Computed values

non-crystalline In-Zn oxide of metal composition In:Zn = 1:5, Zn atom (bonded to 4 O; 2.35 Å from the defect) at an O vacancy holding two H (charge +2; as one H on metal and a hydroxyl; the missing O was bonded to 4 Zn; nearest metals Zn at 1.9 Å, Zn at 2.0 Å, Zn at 2.2 Å, Zn at 2.4 Å and Zn at 2.7 Å); DFT-r2SCAN (remark: such values missed their lab check; a learned potential made the glass; the sign means little, as η is near 1); ⁶⁷Zn quadrupole coupling constant (C_Q): 28.5 MHz; EFG asymmetry parameter η: 0.93
non-crystalline In-Zn oxide of metal composition In:Zn = 1:2, Zn atom (bonded to 4 O at 1.95 to 1.99 Å) (the higher in coupling of 2 such), quenched sample no. 7, free of defects; r²SCAN with semicore states (remark: such values missed their lab check; a learned potential made the glass); ⁶⁷Zn quadrupole coupling constant (C_Q): 22.1 MHz
non-crystalline Ga-Zn oxide of metal composition Ga:Zn = 1:5, Zn atom (bonded to 5 O; to 4 O without the defect; 3.62 Å from the defect) at an O vacancy with one H 2.8 Å away (charge -1; as H on metal; the missing O was bonded to 1 Ga and 2 Zn; the metals nearest to the vacant site are Zn at 1.5 Å, Ga at 1.6 Å, Zn at 1.9 Å, Zn at 3.2 Å and Zn at 3.5 Å); HSE06 on r²SCAN geometries (remark: such values missed their lab check; a learned potential made the glass; metals trap two of the electrons, and in HSE06 such forms are almost never as stable as charge +1; the sign means little, as η is near 1); ⁶⁷Zn quadrupole coupling constant (C_Q): 19.6 MHz
amorphous In-Zn oxide (In:Zn = 1:3), Zn atom (bonded to 4 O at 1.96 to 2.15 Å), defect-free, quenched sample 6; r²SCAN with semicore states (remark: such values missed their lab check; a learned potential made the glass); ⁶⁷Zn quadrupole coupling constant (C_Q): 39.7 MHz
amorphous In-Ga-Zn oxide (In:Ga:Zn = 2:1:3), Zn atom (bonded to 4 O; 3.84 Å from the defect) at interstitial H (charge -1; as H on metal; nearest metals Zn at 1.7 Å, Ga at 1.8 Å, In at 2.6 Å, Ga at 3.0 Å and Zn at 3.0 Å); DFT-r2SCAN (remark: such values missed their lab check; a learned potential made the glass; usually not the lowest form at this charge); ⁶⁷Zn quadrupole coupling constant (C_Q): 14.0 MHz; EFG asymmetry parameter η: 0.11
amorphous Ga-Zn oxide (Ga:Zn = 1:2), Zn atom (bonded to 4 O; 3.13 Å from the defect) at interstitial H (charge -1; as H on metal; nearest metals Zn at 1.7 Å, Ga at 1.7 Å, Zn at 2.7 Å, Zn at 3.0 Å and Zn at 3.1 Å); LAK on r²SCAN geometries (remark: such values missed their lab check; a learned potential made the glass; usually not the lowest form at this charge); ⁶⁷Zn quadrupole coupling constant (C_Q): -14.0 MHz
non-crystalline InGaZnO₄ formed by cooling at 270 kelvin per picosecond, Zn atom (bonded to 4 O; 3.81 Å from the defect) at an O vacancy with one H 2.1 Å away (charge -1; as H on metal; the missing O was bonded to 1 Ga and 3 Zn; the metals nearest to the vacant site are Ga at 1.7 Å, Zn at 1.8 Å, Zn at 2.0 Å, Zn at 2.6 Å and Zn at 2.7 Å); HSE06 on r²SCAN geometries (remark: such values missed their lab check; a learned potential made the glass; it may ionize in a larger cell; metals trap two of the electrons, and in HSE06 such forms are almost never as stable as charge +1; includes a lasting rearrangement of the glass); ⁶⁷Zn quadrupole coupling constant (C_Q): 31.0 MHz
amorphous In-Zn oxide (In:Zn = 2:1), Zn atom (bonded to 5 O; 3.98 Å from the defect) at an O vacancy (charge +2; the missing O was bonded to 4 In; nearest metals In at 2.3 Å, In at 2.4 Å, In at 2.5 Å, In at 2.8 Å and Zn at 3.4 Å); HSE06 on r²SCAN geometries (remark: such values missed their lab check; a learned potential made the glass); ⁶⁷Zn quadrupole coupling constant (C_Q): 18.6 MHz
amorphous In-Ga-Zn oxide (In:Ga:Zn = 1:1:4), Zn atom (bonded to 4 O at 1.91 to 2.08 Å), defect-free, quenched sample 5; r²SCAN with semicore states (remark: such values missed their lab check; a learned potential made the glass); ⁶⁷Zn quadrupole coupling constant (C_Q): 24.9 MHz
amorphous In-Ga-Zn oxide (In:Ga:Zn = 1:3:6), Zn atom (bonded to 5 O; 3.90 Å from the defect) at an O vacancy holding one H (charge +1; as H on metal; the missing O was bonded to 1 In, 1 Ga and 2 Zn; nearest metals Zn at 1.9 Å, Zn at 2.0 Å, Ga at 2.4 Å, In at 2.4 Å and Zn at 2.9 Å); DFT-r2SCAN (remark: such values missed their lab check; a learned potential made the glass); ⁶⁷Zn quadrupole coupling constant (C_Q): 17.0 MHz; EFG asymmetry parameter η: 0.74